Calculated properties

RbKAl2H8 in Cmmm by PBEsol → electron effective mass m* 0.39 mₑ
Zr3HfO8 in P1, No. 1 by TPSS → electron effective mass m* 1.47 mₑ
ZrSi7C8 in P3m1, No. 156 by PBEsol → electron effective mass m* 0.97 mₑ
lithium antimonate (LiSbO3) in R-3, No. 148, fixed LiBiO3 cell by PBEsol → electron effective mass m* 0.39 mₑ
PdPtS4, sheet, -3% equibiaxial in-plane strain by PBE (remark: doubtful) → electron effective mass m* 0.50 mₑ
BaCd2P2 in P-3m1, +1.6% biaxial strain in the (0001) plane by GLLB-SC (remark: doubtful) → electron effective mass m* 0.16 mₑ
Sn2GeSi3N8 in Pm, +1.5% shear strain between [010] and [100] by PBE → electron effective mass m* 0.33 mₑ
Y2ScAlO6 in P4/mmm by PBEsol → electron effective mass m* 0.48 mₑ